{"compound": "hafnium nitride iodide", "space_group": "R3̄m", "system": "two-dimensional structure, N = 3 layers", "method": "PBE+D3(BJ)", "electron affinity χ [eV]": 4.0}
{"compound": "AlSb₂BiTe₅", "space_group": "P3m1", "system": "neutral tellurium-on-bismuth antisite, supercell size: 36 atoms", "method": "rev-vdW-DF2", "average outward movement of the atoms coordinating the defect site [Å]": 0.058, "maximum host-atom displacement [Å]": 0.251}
{"compound": "Al₃N₂P", "space_group": "Imm2", "method": "PBE", "bulk modulus K [GPa]": 139}
{"compound": "Ni2GeSi", "space_group": "P21/m", "system": "(010) surface, 6.9 Å film", "method": "WC", "remark": "doubtful: it includes the strain energy of another functional's geometry", "γ_surf [J/m2]": 1.8}